Calculated properties

Compound	Symmetry	Method	Result	experiment
Ti-Zn compound TiZn	P4/mmm	r²SCAN	bare intraband plasma frequency ħω_p 4.73 eV; lowest of the three principal unscreened plasma energies 3.76 eV; lowest bulk plasmon energy 15.06 eV; solar-weighted absorptance of an optically thick sample 44 %; luminous transmittance of a 10 nm thick film 26 %; energy width ΔE of the hyperbolic window 0.00 eV	-
strontium chromium oxide SrCrO3	P21/m	r2SCAN+U	shear modulus 50.6 GPa; E 137 GPa; Poisson ratio (ν) 0.36; mass per unit volume 5.41 g/cc; incompressibility K 160 GPa; Ranganathan–Ostoja-Starzewski anisotropy index 5.9	SrCrO3 (perovskite, Pm-3m): bulk modulus 178 GPa (298 K, high-pressure x-ray diffraction)
Ba2GaTaO6	R-3m	r²SCAN	hull distance 42 meV atom⁻¹; E_coh per atom 6.16 eV/atom; mass per unit volume 7.47 g/cc; heat of formation with spin-orbit effects included -2.970 eV/atom	-
La-Zr-Co compound La2ZrCo9	R-3m	r²SCAN	Co–Co nearest-neighbor distance 2.35 angstrom; nearest-neighbour bond length d(Zr–Co) 2.81 angstrom; nearest-neighbour bond length d(La–Co) 2.89 angstrom	-
V3Ru3Pt2	Pmmm	r²SCAN	g(E_F) 0.60 per eV per atom	-
hafnium zirconium tantalum nitride Hf2ZrTaN	P4/mmm	r²SCAN	n(Hf 5d) per atom summed over filled states 2.8; normalized first moment of the occupied Hf 5d projected density of states about E_F -2.12 eV; n(Zr 4d) per atom summed over filled states 2.9; normalized first moment of the occupied Zr 4d projected density of states about E_F -1.98 eV; n(Ta 5d) per atom summed over filled states 3.9; normalized first moment of the occupied Ta 5d projected density of states about E_F -1.26 eV	-
Sc-Rh-Cu-Zn compound ScRhCuZn	I-4m2	r²SCAN	nearest-neighbour bond length d(Rh–Zn) 2.71 angstrom; nearest-neighbour bond length d(Sc–Cu) 2.71 angstrom; nearest-neighbour bond length d(Sc–Rh) 2.71 angstrom	-
Ir-Cu-Zn compound Ir2CuZn5	I4/mmm	r²SCAN	K_0 176 GPa	-
Ga1 Ni1 O6 Te1	P-31c	r2SCAN+U	unsigned quadrupole coupling constant (QCC) of Ga 14.8 MHz; highest ν_NQR(Ga) 8.27 MHz; Te-site V_zz -5.26 ×10²¹ V/m²; Te-site field-gradient asymmetry parameter 0.75; O-site V_zz -10.3 ×10²¹ V/m²; O-site field-gradient asymmetry parameter 0.92	-
tantalum palladium telluride Ta4Pd3Te16	C2/m	r2SCAN+rVV10	ρλ along the worst axis 142 ×10⁻¹⁶ Ω m²	-
Ca-Ir-Zn-Ga compound Ca2IrZn3Ga4	P-4m2	r²SCAN	energy width ΔE of the hyperbolic window 0.00 eV; mean imaginary part of the interband dielectric function from 800 to 2500 nm 37	-
Rh-Ga compound RhGa5	Cmcm	r²SCAN	nearest-neighbour bond length d(Rh–Ga) 2.52 angstrom; Ga–Ga nearest-neighbor distance 2.56 angstrom	-
potassium silver magnesium bromide KAgMgBr4	P21/m	r2SCAN+rVV10	ΔE(VB1–VB2) 0.00 eV	-
Ca3 Fe7 Mn1 O24 Sr5	Cm	r2SCAN+U	Sr-4d N(E_F) per eV per Sr atom 0.003; Ca-3d N(E_F) per eV per Ca atom 0.003; Mn-3d N(E_F) per eV per Mn atom 0.051; Fe-3d N(E_F) per eV per Fe atom 0.10; O-2p N(E_F) per eV per O atom 0.12	-
V5Al2H2	C2/m	r²SCAN	average net Bader charge per V atom 0.32 e; average net Bader charge per Al atom -0.08 e; average net Bader charge per H atom -0.71 e	-
Br2 Ca3 Cu2 O4	I4/mmm	r2SCAN+U+rVV10	formation energy from the elements -2.16 eV/atom	-
C16H10F4I2N6O2	P-1	r2SCAN+rVV10 shifted to the HSE06 gap	principal refractive index at 589 nm (44° from a) 1.63; n (λ = 589 nm, E at 28° to b) 1.87; principal refractive index at 589 nm (47° from a) 2.08	-
CdRhF6	R-3	HSE06	calculated E_g (direct) 2.23 eV	-
defect chalcopyrite HgGa2Te4	I-4	r2SCAN+rVV10	electron effective mass 0.17 m0	-
Cr2 Cu1 H1 O4	P-6m2	r2SCAN+U	Cu-site V_zz -8.03 ×10²¹ V/m²; Cu-site field-gradient asymmetry parameter 0.00; unsigned quadrupole coupling constant (QCC) of Cu 42.7 MHz; highest ν_NQR(Cu) 21.4 MHz; Cr-site V_zz 1.43 ×10²¹ V/m²; Cr-site field-gradient asymmetry parameter 0.32	-
thorium gallium telluride Th2Ga2Te	R-3m	r2SCAN+rVV10	unsigned quadrupole coupling constant (QCC) of Ga 14.4 MHz; highest ν_NQR(Ga) 7.22 MHz; Te-site V_zz 1.99 ×10²¹ V/m²; Te-site field-gradient asymmetry parameter 0.00	-
C4H2Cl2N4O3	P21/c	r2SCAN+SOC	spin-orbit-induced spin splitting in the valence band 0.00 meV; VB spin-splitting coefficient α 0.00 eV Å; spin splitting of the conduction band 0.00 meV; linear spin-splitting coefficient of the conduction band 0.00 eV Å	-
C3H9B3Cl9N3Si3	R3c	r2SCAN+rVV10	ΔE(VB1–VB2) 0.00 eV	-
CoSc7Cl12	R-3	r2SCAN shifted to the HSE06 gap	calculated energy difference ΔE (absorption onset minus band gap) 0.03 eV; absorption threshold for vertical transitions at α = 10 μm⁻¹ 0.79 eV; coefficient of direct absorption for 589 nm light 20 per μm; η_max of an ideal 0.5 μm thick solar cell (direct transitions only) 14.4 %	-